Calculated properties

| Formula | Case | Theory | Remark | QCC C_Q for In-115 [MHz] |
|---|---|---|---|---|
| reduced-density amorphous InGaZnO<sub>4</sub> (ρ = 4.75 g cm⁻³) | In atom (bonded to 5 O at 2.10 to 2.26 Å), defect-free quenched configuration #1 | HSE06 on r2SCAN geometries | such values missed their lab check, which had only other elements; a learned potential made the glass | 260 |